DFT results

otherwise uncovered (110) surface of GaP, reaction C2H5* → H* + C2H4(g) (β-hydride elimination; the group's β H atom goes to a surface P atom that is bonded to its site) at two bonded surface atoms (Ga-C2H5 and bare P), 1.25 nm² simulation cell; HSE06-D3(BJ)//r2SCAN+rVV10 (remark: not checked against measurements); E_act 1.16 eV; energy barrier of the reverse surface reaction, from adsorbed products 0.52 eV; Ea,overall incl. desorption (largest energy increase from any state to a later one) 1.26 eV
Ge(110), with one H on each top Ge atom, etch step Cl2(g) → Cl (on a further H) + Cl (on the site's own Ge and its neighbour Ge), with the surface's Ge-Ge (the named bond) and Ge-Ge and Ge-H parted, which frees HCl (the first reaction of Cl2 near the Ge-Ge back bond of (*Ge)(*GeH)GeCl2; once the site has reacted with 1 HCl), 1.36 nm² cell; HSE06-D3(BJ)//r2SCAN+rVV10 (remark: r2SCAN+rVV10 missed its lab check on barriers; a lower path may exist; another bond may react more easily); activation barrier relative to the adsorbed state 0.45 eV; transition-state energy relative to the separated reactants 0.15 eV; transition-state energy relative to the final state, ETS − EFS 1.44 eV; max_(i<j) (Ej − Ei) along the reaction path 0.45 eV
α-cristobalite SiO2(101) with 4.9 single silanols per nm², reaction O-Nb(OEt)4* + H2O → O-Nb(OH)(OEt)3* + EtOH (co-reactant's ligand exchange; following O-H* + Nb(OEt)5 → O-Nb(OEt)4* + EtOH; the grafted Nb is bonded to one O and one OH of the surface), 1.63 nm² cell; RPBE//r2SCAN+rVV10 (remark: r2SCAN+rVV10 missed its lab check on barriers); energy barrier relative to the adsorbed reactants 0.21 eV; transition-state energy relative to the separated reactants -0.12 eV; reverse energy barrier from the product state before desorption 0.33 eV
(011̄2) InF₃ surface, ligand transfer F* + SiCl(CH3)3 → Cl* + SiF(CH3)3, which hands Cl to a top In atom (originally bonded to 6 F), in-plane supercell area: 1.17 nm2; RPBE//r2SCAN+rVV10 (remark: r2SCAN+rVV10 missed its lab check on barriers); activation barrier relative to the adsorbed state 0.42 eV; transition-state energy relative to the separated reactants 0.75 eV; transition-state energy relative to the adsorbed products 1.11 eV
hydrogenated amorphous silicon, with 10% H (modelled as H12Si108), reaction Si-H + HBr → Si-Br + H2 of one molecule with one Si-H bond, at the bond with the lowest transition state found; r2SCAN on r2SCAN+rVV10 geometries (remark: barely checked against measurements; a learned potential made the glass; probably about 0.2 eV too low, to judge by coupled cluster on molecules; the molecule may have easier ways to react; a higher saddle may lie on the way); activation energy Ea from the lowest-energy pre-reaction state at the bond 0.19 eV
β-Si3N4(0001) with 6.0 NH2 and 6.0 NH per nm², reaction N-H* + N-AlMe(OiPr)* → (N)2Al(OiPr)* + CH4 (later ligand exchange; following N-H* + AlMe2(OiPr) → N-AlMe(OiPr)* + CH4; the grafted Al is bonded to one N and two NH2 of the surface), 1.50 nm² cell; HSE06-D3(BJ)//r2SCAN+rVV10 with a ωB97M-V cluster correction (remark: r2SCAN+rVV10 missed its lab check on barriers; a higher saddle may lie on the way; other bonds change too); barrier height ΔE‡ 1.18 eV; reverse energy barrier from the product state before desorption 1.34 eV
hydroxylated α-Al2O3(0001), with 15.3 bridging OH per nm², reaction O-H* + Ta(OEt)5 → O-Ta(OEt)4* + EtOH (first ligand exchange), 1.37 nm² cell; rev-vdW-DF2//r2SCAN+rVV10 (remark: r2SCAN+rVV10 missed its lab check on barriers; crowded by its periodic images); energy barrier relative to the adsorbed reactants 0.48 eV; transition-state energy relative to the separated reactants -1.42 eV; reverse energy barrier from the product state before desorption 0.52 eV
otherwise clean Si(111)-2×2 with adatoms, reaction F* + H* → HF(g) (recombinative desorption) at an adatom and the nearest rest atom (Si-F and Ge-H), 1.54 nm² cell; rev-vdW-DF2//r2SCAN+rVV10 (remark: r2SCAN+rVV10 missed its lab check on barriers); E_act 2.21 eV; energy barrier of the reverse surface reaction, from adsorbed products 0.35 eV